DFT results

CaZn4SeTe4 in Imm2 by GGA-PBEsol (remark: doubtful) -> mean electronic dielectric constant ε∞ 7.842, zero-frequency electronic refractive index (directional average) 2.800
Sr2Au2MgO2Se2 in I4/mmm by AK13 (remark: doubtful) -> mean electronic dielectric constant ε∞ 6.773, zero-frequency electronic refractive index (directional average) 2.603
Li2ZnIn2Se4S in Cm by r²SCAN -> mean electronic dielectric constant ε∞ 5.529, zero-frequency electronic refractive index (directional average) 2.351
YLuTi2N2O4 in C2 by GGA-PBEsol -> mean electronic dielectric constant ε∞ 7.994, zero-frequency electronic refractive index (directional average) 2.827
pyrochlore Sc2Si2O7, -3% biaxial strain in the (111) plane by r²SCAN -> mean electronic dielectric constant ε∞ 4.082, zero-frequency electronic refractive index (directional average) 2.020, signed birefringence (nε − nω) 0.005 [observed: unstrained Sc2Si2O7 (C2/m): refractive index = 1.803 (at 589 nm, greatest principal value)]
In2Si2S3O3 in P1 by r2SCAN+D3(BJ)-ATM -> mean electronic dielectric constant ε∞ 5.380, zero-frequency electronic refractive index (directional average) 2.320
RaP2O6 in P-31m, on the lattice of RaAs2O6 by DFT-LDA -> mean electronic dielectric constant ε∞ 3.409, zero-frequency electronic refractive index (directional average) 1.846, signed birefringence (nε − nω) -0.087
Mg2Zn2SeS3 in C2 by r²SCAN -> mean electronic dielectric constant ε∞ 4.681, zero-frequency electronic refractive index (directional average) 2.164
RbCaAt3 in P63/mmc by r2SCAN+D3(BJ)-ATM -> mean electronic dielectric constant ε∞ 3.609, zero-frequency electronic refractive index (directional average) 1.900, signed birefringence (nε − nω) -0.010
CaTiIrIn in F-43m by GGA-PBEsol (remark: doubtful) -> mean electronic dielectric constant ε∞ 26.90, zero-frequency electronic refractive index (directional average) 5.186
chalcopyrite MgSiAs2, at 2 GPa by GGA-PBEsol (remark: doubtful) -> mean electronic dielectric constant ε∞ 10.15, zero-frequency electronic refractive index (directional average) 3.186
Cs2TeCl4I2 in I4/mmm by GGA-PBEsol -> mean electronic dielectric constant ε∞ 4.356, zero-frequency electronic refractive index (directional average) 2.087
Mg2Cd2ZnSe5 in Imm2 by GGA-PBEsol (remark: doubtful) -> mean electronic dielectric constant ε∞ 6.278, directionally averaged lattice thermal conductivity κL at 300 K 5.081 W/mK, Tr(κL)/3 at 300 K with zero isotopic mass variance 5.206 W/mK, zero-frequency electronic refractive index (directional average) 2.506
Cs2ThI2Br4 in C2/m by r2SCAN+D4 -> mean electronic dielectric constant ε∞ 3.218, zero-frequency electronic refractive index (directional average) 1.794
CdZnIn4O8 in F-43m by GGA-PBEsol (remark: doubtful) -> mean electronic dielectric constant ε∞ 4.931, directionally averaged lattice thermal conductivity κL at 300 K 9.559 W/mK, Tr(κL)/3 at 300 K with zero isotopic mass variance 9.635 W/mK, zero-frequency electronic refractive index (directional average) 2.221
Be3ZnTe4 in P-43m by r²SCAN -> mean electronic dielectric constant ε∞ 7.118, zero-frequency electronic refractive index (directional average) 2.668, signed birefringence (nε − nω) 0.000
LiIn2NbO6 in R3 by r2SCAN+D3(BJ)-ATM -> mean electronic dielectric constant ε∞ 4.293, zero-frequency electronic refractive index (directional average) 2.072, signed birefringence (nε − nω) -0.093
BGaAl3As5 in Imm2 by GGA-PBEsol (remark: doubtful) -> mean electronic dielectric constant ε∞ 11.31, zero-frequency electronic refractive index (directional average) 3.363
In2C3N6 in C2/m, on the lattice of Y2C3N6 by GGA-PBEsol (remark: doubtful) -> mean electronic dielectric constant ε∞ 6.883, zero-frequency electronic refractive index (directional average) 2.624
Na2BaSiTe4 in I-42m by r²SCAN -> mean electronic dielectric constant ε∞ 5.436, zero-frequency electronic refractive index (directional average) 2.332
LuCuOTe in P4/nmm by GGA-PBEsol (remark: doubtful: two programs disagree under PBEsol) -> mean electronic dielectric constant ε∞ 9.615, zero-frequency electronic refractive index (directional average) 3.101, signed birefringence (nε − nω) -0.244
SrHOBr in P3m1 by r²SCAN -> mean electronic dielectric constant ε∞ 2.977, zero-frequency electronic refractive index (directional average) 1.725, signed birefringence (nε − nω) -0.041
ordered Ba0.75Sr0.25O in Pm-3m by r²SCAN -> mean electronic dielectric constant ε∞ 3.800, zero-frequency electronic refractive index (directional average) 1.949, signed birefringence (nε − nω) 0.000
KSr2O6I in R-3, -0.75% biaxial strain in the (11-20) plane by r2SCAN+D3(BJ) -> mean electronic dielectric constant ε∞ 3.089, zero-frequency electronic refractive index (directional average) 1.758